rhombohedral Ni12GeSi6 [R-3m] by PBE → magnetic moment 0.00 μB per atom
monoclinic Cs4SnTe2Se [Cm] by r2SCAN+rVV10 → magnetic moment 0.00 μB per atom
orthorhombic Cs2LiSbS4 [Fddd] by PBE → magnetic moment 0.00 μB per atom
orthorhombic CsGdZnTe3 [Cmcm] by r2SCAN+rVV10 → magnetic moment 0.00 μB per atom
monoclinic AgBaF6 [C2/m] by r2SCAN → magnetic moment 0.00 μB per atom
KSbF6 [P42/mcm] by r2SCAN+rVV10 → magnetic moment 0.00 μB per atom
hexagonal Ca(SH)Br [P63mc] by r2SCAN+rVV10 → magnetic moment 0.00 μB per atom
tetragonal EuMn2GeSi [I4mm] by r2SCAN → magnetic moment 1.37 μB per atom
rhombohedral La2Al3I12Br3 [R3] by r2SCAN → magnetic moment 0.00 μB per atom
triclinic NaLiS2O7 [P1] by r2SCAN → magnetic moment 0.00 μB per atom
triclinic SiBPO6 [P1] by r2SCAN → magnetic moment 0.00 μB per atom
ReO3Cl [P21/c] by r2SCAN+rVV10 → magnetic moment 0.00 μB per atom
tetragonal La2Pt3 [P4/mbm] by r2SCAN → magnetic moment 0.00 μB per atom
CeSnPN [R-3m] by r2SCAN+rVV10 → magnetic moment 0.00 μB per atom
Gd2AsCl2 [P-3m1] by r2SCAN+rVV10 → magnetic moment 0.00 μB per atom
K2PdCl4 [P4/mmm] by PBE → magnetic moment 0.00 μB per atom